ZnO (space group F-43m)
functional: revPBE
isotropic shear modulus μ (Hill approximation): 40.28 GPa
Young's modulus E in the Hill approximation: 108.9 GPa
elastic constant C11: 149.5 GPa
elastic constant C12: 109.0 GPa
elastic constant C44: 63.70 GPa
experiment: ZnO (P63mc): Young's modulus = 124 GPa (298 K); ZnO (hexagonal, P63mc): shear modulus = 45 GPa (293 K, polycrystal average from single-crystal data)

KLaTi2O6 (potassium lanthanum titanium oxide) (space group Fm-3m)
functional: r2SCAN
isotropic shear modulus μ (Hill approximation): 117.6 GPa
Young's modulus E in the Hill approximation: 294.2 GPa
elastic constant C11: 357.7 GPa
elastic constant C12: 116.2 GPa
elastic constant C44: 115.6 GPa

TiVSi4 (titanium vanadium silicide) (space group Amm2), in the unit cell of TiNbSi4
functional: PBEsol
D(E) averaged from about 0.2 eV below to about 0.2 eV above EF: 0.589 states/eV per atom

InAlSb2 (indium aluminum antimonide) (space group R3m)
functional: PBEsol
mass density: 5.020 g cm⁻³
average nearest-neighbor distance: 2.706 Å